Calculated properties

When Pt2Ti2GeSi (space group R3m) (-1% biaxial strain in the (0001) plane) is calculated with DSH+SOC, the calculated Eg^dir is 1.907 eV.

We ran HSE06 on LiCl3 (space group R-3m) and found that its calculated Eg^dir is 3.585 eV.

When PbCdF6 (space group R-3) is calculated with r2SCAN+D3(BJ), the calculated Eg^dir is 3.019 eV.

We ran LDA on MoBa3O6 (space group C2/m) (+2% biaxial strain in the (010) plane) and found that its calculated Eg^dir is 2.239 eV.